First-principles data

[LDA+U] LiCrBr4 [P2/m]: electron band mass = 0.96 m0
[DFT (PBEsol)] Cs3KAu2P2 [Pm]: volume per atom = 32 Å3/atom
[r2SCAN meta-GGA] Li2MgZnN2 [No. 160]: calculated Eg = 1.9 eV
[DFT (PBEsol)] Al2GaB3N6 [No. 157]: static relative permittivity = 10
[DFT-LDA] Ag3Cu7 [P4mm], (110) surface, 7.7 Å film: workfunction = 4.9 eV
[DFT (PBEsol)] Bi6TeO12 [No. 148], Sb-for-Bi substitution, 1 in 12: substitution energy = 0.0 eV
[HSE12s] Pt2Cu4Al9 [No. 146]: density of states N(E) averaged over approximately EF ± 0.4 eV = 0.192 states/eV per atom
[r2SCAN meta-GGA] Ni4ZnO8 [No. 166] (remark: not the ground state): density of states N(E) averaged over approximately EF ± 0.4 eV = 0.261 states/eV per atom, spin polarization near the Fermi level = 10.59 %, maximum site-projected spin moment = 1.666 μ_B
[DFT (PBEsol)] RuAl5 [No. 140], Si-for-Al substitution (2-fold site), 2.5% Si: density of states N(E) averaged over approximately EF ± 0.4 eV = 0.438 states/eV per atom
[MACE-MPA-0 (machine-learned potential)] CrPd4(001) slab [No. 87], 3.9 Å film (remark: not the ground state): surface energy γ = 1.5 J m-2
[DFT (PBEsol)] CoNiInSb [P21], (001) surface, 15.3 Å film: workfunction = 4.1 eV
[r2SCAN+D3(BJ)-ATM] Rh2Sn3(11-20) slab [No. 194], 4.2 Å film: density of states N(E) averaged over approximately EF ± 0.2 eV = 0.826 states/eV per atom
[r2SCAN+SOC] Mo2RhPt [No. 25], neutral missing Pt atom, 32-atom cell, from the pure elements (remark: doubtful: it includes the strain energy of another functional's geometry): defect formation energy = 3.7 eV
[rVV10] As10Te3 [No. 166], neutral missing As atom (site 1 of 5), 52-atom cell: density of states N(E) averaged over approximately EF ± 0.4 eV = 0.251 states/eV per atom
[PET-MAD-S 1.6 (machine-learned potential)] ThPo2Br2 [No. 12], S-for-Br substitution, 1 in 12: substitution energy = 0.8 eV
[HSE06 hybrid DFT] Ga2PAs(100) slab [No. 29], 10.2 Å film: surface energy γ = 0.6 J m-2